HSE06 hybrid DFT run on Rh2Sn3Pb (Fmm2) (remark: without LO-TO splitting) finished: highest phonon wavenumber at q = 0 (without LO–TO splitting) = 222 1/cm